First-principles data

Formula	Symmetry	Functional	Remark	Enthalpy of formation [eV atom⁻¹]
Ga2 Ge2 Te5	P-3m1, trigonal	LDA	doubtful: it includes the strain energy of another functional's geometry	-0.12
Ga3 Ni1 Y1	Cmmm, orthorhombic	PBE	doubtful: it includes the strain energy of another functional's geometry	-0.49
Ca1 Co1 F7 Na2	Ima2, orthorhombic	PBE+U	-	-3.04
CrMnPBi	P3m1	PET-OMat-S (machine-learned potential)	-	0.01